Crystal & System & Method & Mean In-O bond length [Å] & Shortest intermolecular C-H contact [Å] & Shortest intermolecular H-H contact [Å] & Shortest intermolecular O-H contact [Å] \\
\hline
solid In(C8H13O3)3 (C8H13O3 has SMILES CC([O-])=CC(=O)OC(C)(C)C) & hypothetical molecular crystal isostructural with its iron counterpart, space group P21/c, 4 formula units per primitive cell & rev-vdW-DF2 & 2.161 & 2.52 & 2.09 & 2.41 \\